DFT results

## ScN (scandium nitride) (P-6m2)
DFT-HSE06 results
calculated smallest direct gap: 0.962 eV
expt.: ScN (rock-salt, Fm-3m): smallest direct gap 2.1 eV

## GaNb4C2P (P-6m2), external pressure of 3 GPa
DFT (LDA) results
density of states within about 0.2 eV of the Fermi level: 0.373 states/eV per atom

## Mg4IrCu3 (P4/mmm)
SevenNet-0 (machine-learned potential) results
volume: 15.4 Å³ per atom

## ZrTiO4 (I41md), at 3 GPa
DFT-PBEsol results
electron effective mass: 1.09 electron masses

## RaMoF6 (R-3m)
DFT-r2SCAN results
formation energy: -3.31 eV per atom

## CrCa3N3 (Cmcm), lattice fixed to that of Ca3TiN3
DFT-PBEsol results
magnetic moment: 0.14 μB per atom

## Sn2Al4IrCe (P4/mmm)
HSE12s results
spin polarisation near the Fermi level: -4.10 %
largest spin moment on one atom: 0.998 μB

## CuK2Rb3AsP (R3m)
OFR2 results
calculated band gap: 0.92 eV

## InYSe2 (Cccm)
MACE-MPA-0 (machine-learned potential) results
formation energy: -1.09 eV per atom

## Ga4Al2PSb5 (R3), -4.5% biaxial strain in the (10-10) plane
SevenNet-0 (machine-learned potential) results
volume: 27.4 Å³ per atom

## C9H5F3MoO3 (P1), at 4 GPa
DFT (LDA) results
calculated smallest direct gap: 3.074 eV

## Ga2Gd (P6/mmm), uniaxially strained by +1% along [1-100]
DFT-PBEsol results
density of states within about 0.2 eV of the Fermi level: 0.495 states/eV per atom
mean Fermi velocity: 5.058 10⁵ m/s
spin polarisation near the Fermi level: -20.51 %
largest spin moment on one atom: 6.845 μB
energy relative to the unstrained cell: 0.993 meV/atom
uniaxial stress, positive in tension: 1.529 GPa